DFT results

the reaction CH3CH2I* → C2H5* + I* on Rh(111) precovered with 1.9 (Cp) per nm², 1.57 nm² cell; rev-vdW-DF2; C–I distance in the transition state, breaking bond 2.84 Å; modulus of the imaginary harmonic frequency of the transition structure on a rigid slab 288 cm^-1; net atomic Bader charges summed over the adsorbate in the transition state -0.03 e; ZPE correction to Ea,fwd -0.09 eV
the reaction CH3CH2I* → C2H5* + I* on Ru(0001) precovered with 1.3 dmpd per nm², 1.59 nm² cell, dmpd: 2,4-dimethylpentadienyl; rev-vdW-DF2 (remark: further bonds break past the saddle); C–I distance in the transition state, breaking bond 2.81 Å; modulus of the imaginary harmonic frequency of the transition structure on a rigid slab 84 cm^-1; net atomic Bader charges summed over the adsorbate in the transition state -0.16 e; ZPE correction to Ea,fwd -0.10 eV